DFT results

Formula & System & Method & Remark & Result \\
\hline
dissociation of adsorbed MoOBr$_3$ into adsorbed MoBr$_3$ and O on Mo(110) & - & RPBE//rev-vdW-DF2 & a reactant or product has no intact minimum; further bonds break past the saddle & E$_a$ from the adsorbed reactant 0.64 eV \\
Ge(100) (2×1) surface with two H per dimer, one on each dimer atom & reaction Ge-H* + SiCl4 → Ge-SiCl3* + HCl (ligand exchange on a hydrogen-ended surface), periodic surface cell, 1.28 nm² & transition-state theory on ωB97M-V//r2SCAN+rVV10 with a CCSD(T) cluster correction & not checked against measurements & log10 of the rate coefficient in s⁻¹ for crossing the barrier out of the adsorbed state at 300 °C -5.0; log10 of the rate coefficient in s⁻¹ for crossing the barrier out of the adsorbed state at 400 °C -2.3 \\
reaction in water of the HF$_2$⁻ anion with the silicon nitride model compound Si(NH$_2$)$_2$F-NHSiH$_3$ to break the Si–N bond & associative pathway, 6 additional explicit waters, etchant concentration 1 mol/L & r2SCAN-D4/SMD//B3LYP-D4 & this method missed its lab check & Gibbs free energy of the fourth transition state (Si-N bond cleavage) relative to the separated reactants at 25 °C 14.2 kJ/mol; free energy of the product complex with respect to the isolated reactants at 25 °C -62.6 kJ/mol \\
diffusion of the Al vacancy along the coincidence interface of RuAl(110) with Ti(0001) & 10:18 surface unit cells, twist angle 5.3°, in-plane strain in Ti of -2.2% and -4.2% & r2SCAN & this method missed its lab check; an idealized interface; metastable, as the host can rebuild around the defect; not relaxed in its magnetic state & minimum migration barrier over directions, relative to the bulk value 0.12 eV; migration barrier in the easiest direction minus the bulk's, plus the segregation energy -0.65 eV \\
the reaction SiH3N(CH3)2* → SiH2N(CH3)2* + H* on Ni/Si-terminated NiSi(111) precovered with 1.7 CH2CHCH2 per nm² & 1.16 nm² cell & harmonic transition-state theory on optB88-vdW//rev-vdW-DF2 & the same calculation in rev-vdW-DF2 missed its lab check on clean surfaces' barriers; an adsorbed state may be short-lived; may be too fast, as any rise to the separated fragments isn't counted & 200 °C forward rate constant, log10(k/s⁻¹) 12.9; 300 °C forward rate constant, log10(k/s⁻¹) 13.0; 400 °C forward rate constant, log10(k/s⁻¹) 13.1 \\
the gas-phase dissociative ionization e⁻ + Mo(NtBu)Br → MoBr⁺ + NtBu + 2 e⁻ & - & PBE0-D3(BJ)//ωB97X-D3(BJ) & not checked against measurements & 0 K thermochemical threshold energy 12.52 eV \\
pristine Pt(111) & reaction Ru(tmm)(CO)3 → C7H5O3Ru* + H* (by C-H scission; Ru(tmm)(CO)3 = tricarbonyl(trimethylenemethane)ruthenium), simulation cell cross-section 1.07 nm² & RPBE//r2SCAN+rVV10 & r2SCAN+rVV10 missed its lab check on barriers; its electronic state is in doubt & apparent activation energy relative to the separated reactants 0.12 eV \\
gas-phase dissociation PdCp(OH) → PdCp + OH & - & PBE0-D3(BJ)//ωB97X-D3(BJ) & not checked against measurements; a ground state's spin is unsure; a structure keeps a stray imaginary mode & energy required to break the bond at T = 0 K 2.70 eV \\
pristine W(110) & reaction [I]* + HfCl4 → Cl* + [I]HfCl3 at a full inhibitor layer of iodoethane (bound by EtI → C2H4* + I* + ½ H2; 2.7 per nm²), surface cell area 1.48 nm², p = 10 Pa & transition-state theory on optB88-vdW//r2SCAN+rVV10 & not checked against measurements; no saddle was found; the products lie above the transition state; with estimated vibrations & log10 of the net turnover frequency in s⁻¹ at 150 °C, neglecting competing reactions -4.5; log10 of the net turnover frequency in s⁻¹ at 250 °C, neglecting competing reactions -2.7; log10 of the net turnover frequency in s⁻¹ at 350 °C, neglecting competing reactions -1.6 \\
gaseous LaCl & name: lanthanum monochloride & ωB97M-V//ωB97X-D3(BJ) & a ground state's spin is unsure; spin-contaminated & spin multiplicity of the ground state 1 \\
SiH* on Si-terminated t-MoSi$_2$(112) & - & r2SCAN+rVV10//rev-vdW-DF2 & the same calculation in rev-vdW-DF2 missed its lab check; the surface itself rearranges & reaction energy of formation from gaseous SiH$_4$ and gaseous H$_2$ -0.36 eV \\
zinc blende GaN with Zn on 8.33% of the cation sites and Hf on 8.33% of the cation sites & stress-free, one quasi-random Ga40Zn4Hf4N48 cell & r2SCAN+rVV10 & - & volume per cation 23.30 Å³ \\